DFT results

When p-type conduction in InAlSb2 (indium aluminum antimonide) (space group P-4m2) is calculated with HSE06+SOC, the Seebeck coefficient at room temperature and a carrier concentration of 1e+18 cm⁻³ is 336 uV/K, the Seebeck coefficient at room temperature and a carrier concentration of 1e+19 cm⁻³ is 187 uV/K and the Seebeck coefficient at room temperature and a carrier concentration of 1e+20 cm⁻³ is 84 uV/K.